Calculated properties

| Compound | Symmetry | Case | Method | Remark | Result |
|---|---|---|---|---|---|
| PdNiIn4 | Fmmm | Pb substituting for In, 1 in 16 | MS-B86bl | - | D(E) averaged from about 0.4 eV below to about 0.4 eV above E_F 0.458 states/eV per atom |
| CaLa2CrO6 | R-3, no. 148 | substitutional nitrogen impurity at the oxygen site (N_O), substituted fraction x = 1/18 | DFT-PBEsol | - | D(E) averaged from about 0.4 eV below to about 0.4 eV above E_F 0.288 states/eV per atom; spin polarization around the Fermi energy 99.99 %; cell spin magnetic moment 5 μB; highest spin moment of any atom 1.768 μB |
| Ta5As2P3 | P-6m2, no. 187 | substitutional germanium impurity at the arsenic site (Ge_As), substituted fraction x = 1/6 | DFT-PBEsol | - | D(E) averaged from about 0.4 eV below to about 0.4 eV above E_F 0.327 states/eV per atom |
| rock-salt GaTe | Fm-3m | N substituting for Te, 1 in 16 | r²SCAN+D3(BJ)-ATM+SOC | - | D(E) averaged from about 0.4 eV below to about 0.4 eV above E_F 0.367 states/eV per atom |
| La6IrP2Se3 | P-1, no. 2 | substitutional tellurium impurity at the selenium site (Te_Se) (site 2 of 2), substituted fraction x = 1/9 | DFT-r2SCAN | - | D(E) averaged from about 0.4 eV below to about 0.4 eV above E_F 0.536 states/eV per atom |
| HfTiSi4 | Pmma, no. 51 | - | r²SCAN+D3(BJ)-ATM | - | D(E) averaged from about 0.4 eV below to about 0.4 eV above E_F 0.244 states/eV per atom |
| Y2Ir4GaGe3 | P-4m2, no. 115 | neutral germanium monovacancy (V_Ge) (4-fold site), simulation box of 30 atoms | DFT-HSE06 | - | D(E) averaged from about 0.4 eV below to about 0.4 eV above E_F 0.340 states/eV per atom |
| Ba4AgZn | P4/mmm, no. 123 | substitutional aluminum impurity at the zinc site (Al_Zn), substituted fraction x = 1/4 | DFT-r2SCAN | doubtful: the average over energy may be far from the value at the Fermi level itself, and can even change the other way | D(E) averaged from about 0.4 eV below to about 0.4 eV above E_F 0.980 states/eV per atom |
| ZnIn5Te8 | C2, no. 5 | neutral fluorine at an interstitial site (F_i), simulation box of 28 atoms | r²SCAN+D3(BJ) | - | D(E) averaged from about 0.4 eV below to about 0.4 eV above E_F 0.288 states/eV per atom |
| CaLa2InO | P4/mmm, no. 123 | neutral calcium antisite on the lanthanum site (Ca_La), simulation box of 30 atoms | DFT-PBEsol | - | D(E) averaged from about 0.4 eV below to about 0.4 eV above E_F 0.552 states/eV per atom |
| Pd5CuAs | P4/mmm | neutral Pd-on-Cu antisite, 28-atom cell | DFT-PBEsol | - | D(E) averaged from about 0.4 eV below to about 0.4 eV above E_F 0.649 states/eV per atom |
| Hf3Zr3TiN8 | R-3m | neutral Ti-on-Hf antisite, 30-atom cell | DFT-PBEsol | - | D(E) averaged from about 0.4 eV below to about 0.4 eV above E_F 0.256 states/eV per atom |
| La6CoZn2 | P-62m, no. 189 | neutral lanthanum monovacancy (V_La) (14-fold site), simulation box of 27 atoms | r²SCAN+rVV10 | - | D(E) averaged from about 0.4 eV below to about 0.4 eV above E_F 1.077 states/eV per atom |
| In2GeGa2Te5 | Cm, no. 8 | substitutional aluminum impurity at the gallium site (Al_Ga) (site 2 of 2), substituted fraction x = 1/6 | DFT-PBEsol | - | D(E) averaged from about 0.4 eV below to about 0.4 eV above E_F 0.396 states/eV per atom |
| Ca5Ge3 | I4/mcm | - | rSCAN | - | D(E) averaged from about 0.4 eV below to about 0.4 eV above E_F 0.485 states/eV per atom |
| AuCuIn4 | P4/mmm | neutral Cu vacancy, 24-atom cell | r²SCAN+SOC | - | D(E) averaged from about 0.4 eV below to about 0.4 eV above E_F 0.333 states/eV per atom |